First-principles data

Q: What does r²SCAN give for Sc on Cd's site at the I2 stacking fault on (0001) in CdS in P63mc (charge +1) (remark: not checked against measurements)?
A: The segregation energy (on the site nearest the fault plane, negative if bound, from the side of the polar fault on which the guest's energy is lower) is 0.066 eV and the segregation energy (on the lowest site near the fault, negative if bound, from the side of the polar fault on which the guest's energy is lower) is 0.022 eV.

Q: What does scalar-relativistic r²SCAN give for the isolated neutral C–Ru diatomic system (minimum-energy electronic state among those found)?
A: The highest occupied orbital energy (0.15 Å apart) is -3.78 eV, the highest occupied orbital energy (0.2 Å apart) is -3.72 eV, the highest occupied orbital energy (0.25 Å apart) is -5.15 eV, the highest occupied orbital energy (0.3 Å apart) is -4.97 eV, the highest occupied orbital energy (0.35 Å apart) is -4.63 eV and the highest occupied orbital energy (0.4 Å apart) is -4.38 eV.

Task: estimate the PBE0-D3(BJ)//ωB97X-D3(BJ) result for the H-loss channel forming BH(CO)⁻ in DEA to gaseous BH2(CO) (remark: not checked against measurements).
Answer: thermochemical threshold energy at 0 K 2.64 eV

Q: What does LC-ωPBE-D3(BJ)/SMD//B3LYP-D4 give for the reaction in which HO2⁻ in water oxidizes the silicon–silicon bond of the Si model cluster Si(OH)3-SiH3 (reactants plus 2 explicit H2O, etchant conc. 1 M, multistep oxidative route) (remark: this method missed its lab check)?
A: The Gibbs energy of the reactant complex relative to the separated reactants (25 °C) is -3.5 kJ/mol, the Gibbs energy of the first transition state relative to the separated reactants (Si-O forms, 25 °C) is 20.4 kJ/mol, the Gibbs energy of the intermediate relative to the separated reactants (adduct, 25 °C) is 13.4 kJ/mol, the Gibbs energy of the second transition state relative to the separated reactants (Si-O forms, Si-Si breaks, O-O breaks and H transfer, 25 °C) is 48.9 kJ/mol and the Gibbs energy of the product complex relative to the separated reactants (25 °C) is -541.3 kJ/mol.

Task: estimate the PBEsol ΔSCF on r²SCAN+rVV10 geometries result for a surface O atom (bonded to 2 Hf, and to Mo of the adsorbate; 0.4 Å below the adsorbate-free surface's top heavy atom) beside the adsorbed product of the step N-H* + MoO2Cl2 → N-MoO2Cl* + HCl on aminated monoclinic HfO2(001) (bridging NH2: 3.8 nm⁻², bridging OH: 3.8 nm⁻²) (adsorbed at a surface density of 0.95 × 10¹⁴ per cm²) (remark: its lab check passed, but had no case like this; the surface is metastable, as it has a lower form; the product may have lower forms).
Answer: core-level O 1s binding energy (from the vacuum level of the adsorbate-free surface, calibrated to one measured line) 535.14 eV and core-level O 1s binding-energy shift (relative to the substrate's own line) 0.33 eV

Q: What does GGA-PBEsol give for a vanadium atom occupying a Ni lattice site in fluorite-type nickel disilicide (remark: not checked against measurements)?
A: The change in formation energy at a hydrostatic volume change of -1.5% is 37 meV, the change in formation energy at a hydrostatic volume change of +1.5% is -36 meV, the change in formation energy at -2% biaxial strain in the (001) plane is 107 meV, the change in formation energy at +2% biaxial strain in the (001) plane is 40 meV, the change in formation energy at -1% strain under uniaxial stress along [100] is 14 meV and the change in formation energy at +1% strain under uniaxial stress along [100] is 5 meV.

Task: estimate the PBEsol on r²SCAN+rVV10 geometries result for anatase TiO2 with 3 Zr for Ti in 8 formula units (one quasi-random cell, stress-free, space group P2, the ideal anatase cell's axes a ≤ b) (remark: not checked against measurements).
Answer: mean Born effective charge of Zr along a 6.01 e, mean Born effective charge of Zr along b 6.01 e, mean Born effective charge of Zr along c 5.47 e, mean Born effective charge of Ti along a 6.17 e, mean Born effective charge of Ti along b 6.17 e and mean Born effective charge of Ti along c 5.33 e

Task: estimate the transition-state theory on rev-vdW-DF2//r²SCAN+rVV10 (no better than guessing on published processes) result for the initial uptake of HfCl4 after the inhibitor (dimethylamino)trimethylsilane (100 Pa; a layer with a one-molecule gap in each cell wherever it stays) on bare W(110) surface versus an amorphous Si3N4 surface with 4.3 NH2 per nm² and 4.3 NH per nm² (gas-phase precursor at a pressure of 10 Pa) (remark: this method missed its lab check on sticking probabilities; first steps on ideal surfaces, not a film's selectivity; one patch of a glass that a learned potential made; the slab has a lower form; this approach missed its lab check on selectivity; uptake on Si3N4 may be too high; uptake on W(110) may be too high).
Answer: log10 of the uptake rate on W(110) over that on Si3N4 (150 °C) 0.0, log10 of the uptake rate on W(110) over that on Si3N4 (250 °C) 0.0 and log10 of the uptake rate on W(110) over that on Si3N4 (350 °C) 0.0

Q: What does HSE give for F on O's site in ZrSiO4 in I41/amd (remark: the host's gap may be too narrow; this method missed its lab check)?
A: The transition level above valence band (+1/-1) is 5.43 eV and the transition level below conduction band (+1/-1) is 1.02 eV.

Task: estimate the HSE result for the O-site F dopant in amorphous InGaZnO (In/Ga/Zn = 5/1/6) (on O site, pre-defect bond distances to Ga/In/In = 1.82/2.15/2.16 Å) (remark: a learned potential made the glass; not checked against measurements; one site in one model; may include the glass's own relaxation).
Answer: transition level below conduction band (+1/-1) -1.40 eV

Task: estimate the scalar-relativistic r²SCAN result for the isolated neutral Mg–Sc diatomic system (minimum-energy electronic state among those found).
Answer: energy of the next electron configuration found above the lowest (1.2 Å apart) 0.81 eV, energy of the next electron configuration found above the lowest (1.3 Å apart) 0.55 eV, energy of the next electron configuration found above the lowest (1.4 Å apart) 0.29 eV, energy of the next electron configuration found above the lowest (1.6 Å apart) 0.04 eV, energy of the next electron configuration found above the lowest (1.8 Å apart) 0.25 eV and energy of the next electron configuration found above the lowest (2 Å apart) 0.53 eV

Task: estimate the harmonic transition-state theory on RPBE//rev-vdW-DF2 result for the splitting of surface-bound HI into adsorbed hydrogen and iodine atoms on Si-terminated NbSi2(10-12) (remark: the surface itself rearranges).
Answer: log10 of the forward rate constant in s⁻¹ (200 °C) 11.3, log10 of the forward rate constant in s⁻¹ (300 °C) 11.6, log10 of the forward rate constant in s⁻¹ (400 °C) 11.8, log10 of the backward rate constant in s⁻¹ (300 °C, per site at unit coverages) -1.8 and log10 of the reaction probability per collision from the gas (300 °C) -4.4